r2SCAN gives cleavage on the (110) plane of TiAl [P4/mmm] (L10 structure, cut between atomic planes 1.41 Å apart, with Al outermost on one side and Ti on the other) a surface broken bond density Db of 52.5 per nm² and a longitudinal stiffness coefficient C_nnnn along the plane normal n of 213 GPa.
r2SCAN gives decohesion between adjacent (111) planes in CuAu [P4/mmm] (L10 phase, interplanar spacing 2.23 Å at the cut, each face terminated by both Cu and Au) a surface broken bond density Db of 46.1 per nm² and a longitudinal stiffness coefficient C_nnnn along the plane normal n of 220 GPa.
r2SCAN gives decohesion between adjacent (11-20) planes in rhenium [P63/mmc] (split where the atomic layer spacing is 1.38 Å) (remark: in r2SCAN the structure is unstable, or nearly so, even before it's strained) a surface broken bond density Db of 56.3 per nm² and a longitudinal stiffness coefficient C_nnnn along the plane normal n of 644 GPa.